Calculated properties

- U6Ni in I4/mcm: r2SCAN average Bader volume of U 20.1 Å³, average Bader volume of Ni 13.6 Å³
- KScGeCl₆ in P3̄1c, #163: r2SCAN+rVV10 average Bader volume of K 21.5 Å³, average Bader volume of Sc 9.7 Å³, average Bader volume of Ge 16.1 Å³, average Bader volume of Cl 33.6 Å³
- TlScSn₂Cl₈ in P1̄, #2: r2SCAN+rVV10 average Bader volume of Tl 30.7 Å³, average Bader volume of Sc 9.6 Å³, average Bader volume of Sn 23.9 Å³, average Bader volume of Cl 29.5 Å³
- C₉H₇FO in P1̄, #2: r2SCAN+rVV10 average Bader volume of C 9.4 Å³, average Bader volume of H 6.4 Å³, average Bader volume of O 18.8 Å³, average Bader volume of F 16.2 Å³
- HfTaMnFe in F4̄3m, #216: r2SCAN average Bader volume of Hf 12.8 Å³, average Bader volume of Ta 15.5 Å³, average Bader volume of Mn 14.8 Å³, average Bader volume of Fe 15.5 Å³
- TaNb₂W₃Mo₆ in Immm, #71: r2SCAN average Bader volume of Ta 14.7 Å³, average Bader volume of Nb 14.0 Å³, average Bader volume of W 17.8 Å³, average Bader volume of Mo 16.4 Å³
- Sc4MgNi5 in P4/mmm: r2SCAN average Bader volume of Sc 10.7 Å³, average Bader volume of Mg 5.7 Å³, average Bader volume of Ni 20.8 Å³
- LiPtGa2 in Fm-3m: r2SCAN average Bader volume of Li 3.2 Å³, average Bader volume of Pt 24.0 Å³, average Bader volume of Ga 14.8 Å³
- Cs6OsP4 in P63mc: r2SCAN+rVV10 average Bader volume of Cs 42.1 Å³, average Bader volume of Os 21.1 Å³, average Bader volume of P 36.9 Å³
- La₂SnO₂S₃ in Pnma, #62: r2SCAN average Bader volume of La 19.5 Å³, average Bader volume of Sn 16.8 Å³, average Bader volume of O 13.1 Å³, average Bader volume of S 28.1 Å³
- PdCu₅Au₆ in Immm, #71: r2SCAN average Bader volume of Pd 15.3 Å³, average Bader volume of Cu 11.0 Å³, average Bader volume of Au 17.9 Å³
- BaRuGe₃ in I4mm, #107: r2SCAN average Bader volume of Ba 24.1 Å³, average Bader volume of Ru 20.9 Å³, average Bader volume of Ge 20.7 Å³
- K₂MnInCl₆ in P1̄, #2: r2SCAN+U+rVV10 average Bader volume of K 22.0 Å³, average Bader volume of Mn 11.9 Å³, average Bader volume of In 21.8 Å³, average Bader volume of Cl 31.8 Å³
- Mn2Cr13S20 in P-1: r2SCAN average Bader volume of Mn 10.8 Å³, average Bader volume of Cr 9.8 Å³, average Bader volume of S 22.4 Å³
- Cu14ZnGe in Amm2: r2SCAN average Bader volume of Cu 11.6 Å³, average Bader volume of Zn 11.4 Å³, average Bader volume of Ge 14.5 Å³
- LaOTeS₂ in P4/nmm, #129: r2SCAN average Bader volume of La 19.2 Å³, average Bader volume of O 12.7 Å³, average Bader volume of Te 24.6 Å³, average Bader volume of S 26.5 Å³
- Hf₆Fe₅Ir in Cmmm, #65: r2SCAN average Bader volume of Hf 13.7 Å³, average Bader volume of Fe 16.9 Å³, average Bader volume of Ir 23.8 Å³
- Ti₂V₃Si₄ in P2₁/c, #14: r2SCAN average Bader volume of Ti 10.4 Å³, average Bader volume of V 10.5 Å³, average Bader volume of Si 17.7 Å³
- CaMg₄Rh₂ in P4₂/mnm, #136: r2SCAN average Bader volume of Ca 15.1 Å³, average Bader volume of Mg 7.9 Å³, average Bader volume of Rh 47.0 Å³
- NiMo₆Se₈ in P1, #1: r2SCAN average Bader volume of Ni 12.7 Å³, average Bader volume of Mo 14.0 Å³, average Bader volume of Se 27.0 Å³
- La₄Zn₂GaAl in R3̄m, #166: r2SCAN average Bader volume of La 25.5 Å³, average Bader volume of Zn 26.0 Å³, average Bader volume of Ga 31.1 Å³, average Bader volume of Al 31.0 Å³
- Rb₂YPuS₄ in P2/m, #10: r2SCAN+rVV10 average Bader volume of Rb 27.4 Å³, average Bader volume of Y 14.8 Å³, average Bader volume of Pu 20.7 Å³, average Bader volume of S 32.8 Å³
- (NH₄)₂C₈O₄F₄ in C2/m, #12: r2SCAN+rVV10 average Bader volume of C 7.3 Å³, average Bader volume of H 2.4 Å³, average Bader volume of O 15.5 Å³, average Bader volume of N 14.4 Å³, average Bader volume of F 14.8 Å³
- Rb₃NaPa₃Se₈ in R3̄m, #166: r2SCAN+rVV10 average Bader volume of Rb 29.7 Å³, average Bader volume of Na 9.6 Å³, average Bader volume of Pa 21.8 Å³, average Bader volume of Se 40.1 Å³